First-principles data

GGA-PBE predicts that Ti5CN4 (R-3m) (on the lattice of Zr5CN4) has a density of states N(E) averaged over approximately EF ± 0.2 eV of 0.580 states/eV per atom.
GGA-PBE gives SbGaAlP3 (Imm2) a density of states N(E) averaged over approximately EF ± 0.2 eV of 0.323 states/eV per atom.
GGA-PBEsol predicts that V2ZrTiN4 (Pmm2) has a density of states N(E) averaged over approximately EF ± 0.2 eV of 0.614 states/eV per atom.
WC gives ScNbSe3 (R-3) (on the lattice of ScNbTe3) (remark: doubtful) a density of states N(E) averaged over approximately EF ± 0.2 eV of 0.788 states/eV per atom.
GGA-PBEsol gives Pt3Fe (Cmmm) (+3% biaxial strain in the (001) plane) a density of states N(E) averaged over approximately EF ± 0.2 eV of 1.046 states/eV per atom, a spin polarisation of the electronic states near the Fermi level of -35.08 %, a largest local magnetic moment (spin contribution) of 3.140 Bohr magnetons, an E_strained − E_unstrained of 34.94 meV per atom and an average in-plane stress (tensile positive) of 12.60 GPa. Experimentally, unstrained Pt3Fe (phase not stated) has an ordered moment of 3.3 μB (for Fe).
LDA predicts that Ce2Sb (cerium antimonide) (I4/mmm) has a density of states N(E) averaged over approximately EF ± 0.2 eV of 4.102 states/eV per atom, a spin polarisation of the electronic states near the Fermi level of 53.26 % and a largest local magnetic moment (spin contribution) of 0.852 Bohr magnetons.
LDA (VWN) gives TiN (titanium nitride) (+2% biaxial strain in the (110) plane, other dimensions held) a density of states N(E) averaged over approximately EF ± 0.2 eV of 0.430 states/eV per atom and an average Fermi velocity of 6.894 10⁵ m/s.
GGA-PBE gives NbN (F-43m) (on the lattice of HfN) a density of states N(E) averaged over approximately EF ± 0.2 eV of 0.783 states/eV per atom.
GGA-PBE predicts that Sr2ZnBi2 intermetallic (Ibam) (+1.2% uniaxial strain along [001]) (remark: doubtful) has a density of states N(E) averaged over approximately EF ± 0.2 eV of 0.084 states/eV per atom.
GGA-PBE gives TaW2N3 (tantalum tungsten nitride) (P-6m2) (+2% biaxial strain in the (0001) plane) a density of states N(E) averaged over approximately EF ± 0.2 eV of 0.436 states/eV per atom, an E_strained − E_unstrained of 15.45 meV per atom and an average in-plane stress (tensile positive) of 11.92 GPa.
revTPSS predicts that MnVBiSb (P3m1) (at 2 GPa) has a density of states N(E) averaged over approximately EF ± 0.2 eV of 0.740 states/eV per atom, a spin polarisation of the electronic states near the Fermi level of 33.57 % and a largest local magnetic moment (spin contribution) of 3.080 Bohr magnetons.
GGA-PBE gives Co2PdNiGe4 (cobalt palladium nickel germanide) (Pm) (-0.75% biaxial strain in the (001) plane) a density of states N(E) averaged over approximately EF ± 0.2 eV of 0.414 states/eV per atom, an E_strained − E_unstrained of 1.129 meV per atom and an average in-plane stress (tensile positive) of -1.649 GPa.
GGA-PBE predicts that Ta3W4Ag intermetallic (Pm) (at 5 GPa) has a density of states N(E) averaged over approximately EF ± 0.2 eV of 0.702 states/eV per atom.
rev-vdW-DF2 predicts that Hf2S2SeTe (P3m1) (on the lattice of Mo2S2SeTe) has a density of states N(E) averaged over approximately EF ± 0.2 eV of 0.726 states/eV per atom.
PBEsol+D3(BJ) gives AgCu2Sb (silver copper antimonide) (R-3m) (at 4.5 GPa) a density of states N(E) averaged over approximately EF ± 0.2 eV of 0.332 states/eV per atom.
rSCAN predicts that La2CoAlO6 (P4/mmm) (-1% biaxial strain in the (100) plane) (remark: doubtful) has a density of states N(E) averaged over approximately EF ± 0.2 eV of 0.192 states/eV per atom and a spin polarisation of the electronic states near the Fermi level of 45.21 %.